Calculated properties

Crystal & Symmetry & Case & Theory & Result \\
\hline
AlGa$_{7}$As$_{8}$ & F$\bar{4}$3m & $\mathrm{K_{i}}$, ordered alloy & r²SCAN & Bader charge on K for defect charge state q = +1 0.61 e \\
CaF2 & Fm-3m & K on Ca's site & r²SCAN & Bader charge on K for defect charge state q = -1 0.87 e \\
Si2CN4 & Aea2 & K on Si's site & r²SCAN & Bader charge on K for defect charge state q = +3 0.87 e; Bader charge on K for defect charge state q = +1 0.86 e; Bader charge on K for defect charge state q = -1 0.85 e; Bader charge on K for defect charge state q = -2 0.84 e; Bader charge on K for defect charge state q = -3 0.83 e \\
zinc-blende InSb & F-43m & K on In's site & r²SCAN+rVV10 & Bader charge on K for defect charge state q = 0 0.75 e \\